Calculated properties

Y8As4S3 [C2/m] | PBEsol | heat of formation -1.72 eV per atom
Ca23CuSn4O32 [Amm2] | r²SCANh | heat of formation -2.88 eV per atom
NbO [Pm-3m] | r²SCAN+rVV10 | heat of formation -2.26 eV per atom; vs expt.: formation enthalpy = -419.7 kJ/mol (298 K)
CaGa2Ni3 [P6/mmm] | r²SCAN+rVV10 | heat of formation -0.46 eV per atom
La32PN31 [P4mm] | r²SCANh | heat of formation -1.54 eV per atom
C2Hf2Nb [C2/c] | r2SCAN | heat of formation -0.80 eV per atom
BaNd2NiO5 [Immm] | r²SCAN+U | heat of formation -3.00 eV per atom
CuInS8Sn3 [R3m] | r²SCAN+rVV10 | heat of formation -0.57 eV per atom
CuLa3N3 [P4/mmm] | r2SCAN | heat of formation -1.29 eV per atom
Sr2Mg2P3 [C2/m] | r2SCAN | heat of formation -1.15 eV per atom
Ag2Li6Sn [R-3m] | r²SCAN+rVV10 | heat of formation -0.24 eV per atom
ordered Cd0.8Zn0.2O [R3m] | r²SCANh | heat of formation -1.22 eV per atom